Simulation summary

PdRuO2 (space group R-3m)
functional: DFT (PBEsol)
remark: doubtful: two programs disagree under PBEsol
ρ × λ parallel to the c axis: 42.47 10⁻¹⁶ Ω m²

In4NP2As (space group Pm)
functional: GFN1-xTB (tight binding)
modulus of rigidity (Hill average): 20.99 GPa
E_VRH: 56.59 GPa
Poisson's ratio from the Hill-averaged bulk and shear moduli: 0.348
HV (empirical estimate): 3.170 GPa
vL (polycrystal): 4.153 km/s
shear sound speed (polycrystalline): 2.005 km/s

Si2ClF5 (space group I4mm)
functional: DFT (PBEsol)
density: 1.853 g/cm^3
length of lattice vector a: 5.531 Å
average distance from the Si site to its 5 nearest neighbors: 1.951 Å

Cd3Mg2S5 (space group I-4m2)
functional: r2SCAN meta-GGA
stiffness matrix element C33: 72.18 GPa
stiffness matrix element C44: 27.84 GPa
Poisson's ratio from the Hill-averaged bulk and shear moduli: 0.362
vL (polycrystal): 4.784 km/s
shear sound speed (polycrystalline): 2.227 km/s
Debye temperature (elastic): 258.0 K